## Ga5Ba(11-20) slab (P6/mmm), 9.1 Å thick
r²SCAN results
calculated energy gap: 0.0 eV

## YRu4Sn6 (I-42m), (001) surface, 9.8 Å film
HSE06 results
calculated energy gap: 0.0 eV

## Ti2InN (R-3m), (11-20) surface, 4.6 Å film
HSE06 results
calculated energy gap: 0.0 eV
expt.: bulk Ti2InN (Cr2AlC type, P63/mmc): band gap = 0 eV (a metal, no gap)

## InCoIrSc(110) slab (F-43m), 6.7 Å thick
PBEsol results
calculated energy gap: 0.0 eV